Calculated properties

[SCAN+rVV10] ZrMoTiSe3Te3 (space group Cm) (remark: doubtful: it includes the strain energy of another functional's geometry): excess enthalpy over a mechanical mixture of Cm Mo2TiSe3Te3 and Cm Zr2TiSe3Te3 = 104.7 meV atom⁻¹